According to HSE06 ΔSCF on r²SCAN+rVV10 geometries, a surface O atom (bonded to 4 Hf; 2.7 Å below the adsorbate-free surface's top heavy atom) beside reacted XeF2 (split into Xe (on Hf) and 2 × F (on Hf)) on bare monoclinic HfO2(001) (coverage 0.95 per nm²) (remark: its lab check passed, but had no case like this; the surface is metastable, as it has a lower form; other products may be lower) has a core-level O 1s binding energy (from the vacuum level of the adsorbate-free surface, calibrated to one measured line) of 536.12 eV and a core-level O 1s binding-energy shift (relative to the substrate's own line) of 0.08 eV. According to r²SCAN, vanadium (V, which isn't a vacancy) on Al's site in InAlP2 (space group P-4m2) has a unpaired electrons (charge +1) of 1, a unpaired electrons (charge 0) of 2, a unpaired electrons (charge -1) of 3, a local moment on the V atom (charge +1, in its PAW sphere) of 1.23 μB, a local moment on the V atom (charge 0, in its PAW sphere) of 1.86 μB and a local moment on the V atom (charge -1, in its PAW sphere) of 2.35 μB. At the r²SCAN+rVV10 level, an F atom (bonded to B, and to Zn of the surface; one of 2 alike) of intact adsorbed BF3 on hydroxylated wurtzite ZnO(0001) (5.6 bridging OH/nm²) (coverage 0.92 × 10¹⁴ cm⁻²) (remark: the slab has an unscreened polarization field; a bond of the surface opens) shows a bond length F-B of 1.44 Å, a bond length F-Zn (to the surface) of 2.18 Å and a height above the adsorbate-free surface's top heavy atom of 0.8 Å. At the ωB97M-V//ωB97X-D3(BJ) level, the gas-phase dissociative electron attachment e⁻ + YH(NMe2)2 → YH(NMe2)⁻ + NMe2 (remark: not checked against measurements) shows a thermochemical threshold energy at 0 K of 2.97 eV. According to r²SCAN+rVV10//rev-vdW-DF2, conversion of Hf(N(CH3)2)4(NH3)* to Hf(N(CH3)2)4* + NH3* on the Hf/N-terminated (100) facet of HfN (remark: the same calculation in rev-vdW-DF2 missed its lab check) has an activation barrier from the adsorbed reactant of 0.41 eV. According to r²SCAN, an O atom (bonded to 1 Ga and 2 Zn; 2.64 Å from the defect) at an O vacancy (charge +2; the missing O was bonded to 2 In and 2 Zn; nearest metals In at 2.3 Å, In at 2.5 Å, Zn at 2.5 Å, Zn at 2.7 Å and Zn at 2.8 Å) in amorphous In-Ga-Zn oxide (In:Ga:Zn = 5:1:3) (remark: not checked against measurements; a learned potential made the glass; includes a lasting rearrangement of the glass; without the cell's charged background, about 0.2 eV higher per unit of positive charge; with the core hole its sign may differ) has an initial-state O 1s binding-energy shift (relative to its element's mean in the defect-free film) of 0.49 eV and an initial-state O 1s binding-energy shift (relative to the same atom without the defect) of 0.40 eV. At the r²SCAN ΔSCF level, S on As's site next to Zn on Ga's site in CuAu-I ordered InGaAs2 (space group P-4m2) (In and Ga in alternate (001) planes (the real alloy is mostly random), charge 0, atom: As with 1 Ga at 2.46 Å, 1 Zn at 2.46 Å and 2 In at 2.60 Å, 2.5 Å from the defect) (remark: such values missed their lab check; one k-point can split like atoms by about 0.3 eV) shows a core-level As 3d binding-energy shift (relative to the perfect crystal) of -0.25 eV, an initial-state part of the As 3d shift (relative to the perfect crystal) of -0.28 eV and a final-state (screening) part of the As 3d shift (relative to the perfect crystal) of 0.03 eV. According to HSE, Hf on Al's site next to Mg on Al's site in alpha-Al2O3 (space group R-3c) (in its lowest form at each charge) (remark: the supercell may bias an open shell's anisotropy; not checked against measurements) has a transition level above the valence band top at a hydrostatic volume change of -1.5% (+1/0) of 0.355 eV, a transition level above the valence band top at a hydrostatic volume change of +1.5% (+1/0) of 0.406 eV, a transition level above the valence band top at -2% biaxial strain in the (001) plane (+1/0) of 0.238 eV, a transition level above the valence band top at +2% biaxial strain in the (001) plane (+1/0) of 0.325 eV, a transition level above the valence band top at -1% strain under uniaxial stress along [100] in the most favourable orientation (+1/0) of 0.356 eV and a transition level above the valence band top at +1% strain under uniaxial stress along [100] in the most favourable orientation (+1/0) of 0.377 eV.